Computed values

Task: estimate the rev-vdW-DF2 result for the reaction of adsorbed Ir(cod) with adsorbed O to give adsorbed Ir(cyclo[CCH$_{2}$CH$_{2}$CHCHCH$_{2}$CH$_{2}$CH]) and adsorbed OH on Ir(100) (cod: 1,5-cyclooctadiene) (remark: this method missed its lab check).
Answer: E$_{a}$ relative to separately adsorbed reactants 0.77 eV